Computed values

* BaZnOSe (space group P63mc), on the lattice of BaZnOS: r2SCAN meta-GGA mean distance to the nearest neighbour 2.181 Å, mean distance from the Se site to its 3 nearest neighbours 2.492 Å
* BaSrBiF (space group P4/nmm), in the BaCaBiF lattice: r2SCAN meta-GGA mean distance to the nearest neighbour 2.989 Å, mean distance from the Sr site to its 8 nearest neighbours 3.404 Å
* Pd2Al (space group Cmc21), on the lattice of Au2Al: r2SCAN meta-GGA mean distance to the nearest neighbour 2.600 Å, mean distance from the Pd site to its first shell of neighbours 2.824 Å
* Sc2PtAg (space group P4/mmm), in the Sc2NiAg lattice: r2SCAN meta-GGA mean distance to the nearest neighbour 2.821 Å, mean distance from the Pt site to its 8 nearest neighbours 2.792 Å
* Rb2PtC2 (space group P-3m1), on the lattice of Cs2PtC2: HSE06 hybrid DFT mean distance to the nearest neighbour 2.242 Å, mean distance from the Rb site to its 9 nearest neighbours 3.570 Å
* hcp Al (space group P63/mmc), +1.2% shear strain between [1-100] and [0001]: r2SCAN meta-GGA mean distance to the nearest neighbour 2.820 Å, shortest distance from Al to its first shell of neighbours 2.820 Å, longest distance from Al to its first shell of neighbours 2.852 Å
* ScCd2 (space group P6/mmm), on the lattice of ScZn2: DFT (PBEsol) mean distance to the nearest neighbour 2.629 Å, mean distance from the Cd site to its 3 nearest neighbours 2.477 Å
* BaGa2S2Se2 (space group Cccm), in the BaAl2S2Se2 lattice: r2SCAN meta-GGA mean distance to the nearest neighbour 2.465 Å, mean distance from the Ga site to its 4 nearest neighbours 2.354 Å